ωB97M-V//r2SCAN+rVV10 run on GaN(0001) surface with hydrogen adatoms, reaction GeH4(g) + H* → GeH3* + H2(g) (exchange with a surface group; the molecule's H atom bonds to the surface group's H atom, and the rest of the molecule stays on the surface) at a surface Ga atom, 0.75 ML H coverage, 1.05 nm² surface cell (remark: not checked against measurements) finished: Ea from the adsorbed state = 1.50 eV, transition state energy with respect to the isolated reactants = 0.84 eV, Eb,rev referenced to the adsorbed products = 1.51 eV
HSE06 on r2SCAN geometries run on In-Ga-Zn oxide (amorphous, 2:1:2 metal atomic ratio), H atom (neighbours Ga at 1.57 Å (which has 3 O); nearest O at 2.52 and 2.76 Å) at an O vacancy holding one H (charge +1; as H on metal; the missing O was bonded to 3 In and 1 Ga; nearest metals Ga at 1.8 Å, In at 2.4 Å, In at 2.5 Å, In at 2.5 Å and Ga at 3.6 Å) (remark: such values missed their lab check, which had only other elements; a learned potential made the glass) finished: quadrupolar coupling C_Q(²H) = 0.074 MHz, quadrupolar asymmetry = 0.00